Calculated properties

Calculations on CrSn4 in Im-3m with GAM yield a formation energy from the elements of 0.23 eV per atom.